{"formula": "magnesium–chromium neutral-atom pair in isolation", "case": "unrestricted formalism, lowest electronic state obtained", "xc": "scalar-relativistic ωB97M-V", "remark": "unlike r2SCAN's", "net number of unpaired electrons at 1.3 Å": 2, "net number of unpaired electrons at 1.4 Å": 6, "net number of unpaired electrons at 1.5 Å": 6}
{"formula": "SiO2/Si3N4", "case": "N atom (bonded to 1 H at 1.01 Å and 2 Si at 1.71 to 1.75 Å; 5.1 Å from the defect's centre; 2.9 Å into the amorphous Si3N4 from the interface) at an N vacancy (charge 0; spin moment 1 μB; 5.8 Å into the amorphous Si3N4 from the interface) in a stack", "xc": "r²SCAN ΔSCF on HSE06 geometries", "remark": "atoms' shifts narrowly missed their lab check; one small model of the interface; the mean of any spin-split line; atoms move off their sites", "N 1s binding energy shift relative to the average inside the defect-free amorphous Si3N4 [eV]": 0.52}
{"formula": "amorphous HfO2 with 6.7 OH per nm²", "case": "reaction O-H* + Hf(OtBu)4 → O-Hf(OtBu)3* + tBuOH (Hf(OtBu)4 = tetrakis(tert-butoxo)hafnium) at a full inhibitor layer of (dimethylamino)trimethylsilane (bound by SiMe3(NMe2) + H* → SiC3H9* + C2H7N; 2.5 per nm²), less one molecule per cell,, 1.19 nm² cell", "xc": "optB88-vdW//r²SCAN+rVV10", "remark": "not checked against measurements; crowded by its periodic images; one patch of a glass that a learned potential made", "energy barrier with respect to the adsorbed state [eV]": 1.55}
{"formula": "amorphous SiO2 with 4.1×10¹⁴ OH/cm²", "case": "reaction O-H* + Hf(MeCp)2Me(OMe) → O-Hf(MeCp)2(OMe)* + CH4 (Hf(MeCp)2Me(OMe) = methoxo(methyl)bis(methylcyclopentadienyl)hafnium) at a full inhibitor layer of butylphosphonic acid (bound by BuPO3H2 + OH* → PC4H10O3* + H2O; 3.4 per nm²), less one molecule per cell,, at a gas pressure of 10 Pa, in a 1.45 nm² simulation cell", "xc": "transition-state theory on r²SCAN+rVV10", "remark": "not checked against measurements; a spectator ligand has slipped on or left its metal; one patch of a glass that a learned potential made; the slab has a lower form; with estimated vibrations", "log10 of the prefactor of the reaction from the adsorbed state in s⁻¹ at 250 °C": 11.2, "log10 of the forward rate constant from the adsorbed state (s⁻¹) at 250 °C": -1.4}